DFT results

Crystal & Space group & Theory & V/N [Å3/atom] \\
\hline
Ca4 S1 Sb2 & #139 & r2SCAN+rVV10 & 31 \\
Cu4 Pd15 Sc1 & #123 & DFT-r2SCAN & 14 \\
Br6 K3 Na1 Tl2 & #12 & r2SCAN+rVV10 & 34 \\
Ni1 Pd1 Sn2 Ti2 & #6 & DFT-r2SCAN & 18 \\
Ag1 Au7 Ga2 & #139 & DFT-r2SCAN & 18 \\
Ag7 In1 Sr2 & #115 & DFT-r2SCAN & 24 \\
Ni3 Sn2 Sr1 & #12 & DFT-r2SCAN & 20 \\
In12 Ir7 Sr2 & #174 & DFT-r2SCAN & 21 \\
O13 P4 W1 & #2 & r2SCAN+rVV10 & 13 \\
ZnMnPa2O8 & C2 & DFT-r2SCAN & 12 \\
Cs3ThI7 & Cm & r2SCAN+rVV10 & 52 \\
Ac2 O6 S1 & #15 & DFT-r2SCAN & 15 \\
Ba2 Cu2 La2 O11 Ti2 & #123 & r2SCAN+U & 13 \\
Cr1 Mn3 V4 & #123 & DFT-r2SCAN & 13 \\
La4 Rh1 Zn3 & #123 & DFT-r2SCAN & 26 \\
Ca3 N5 Y3 & #2 & DFT-r2SCAN & 17 \\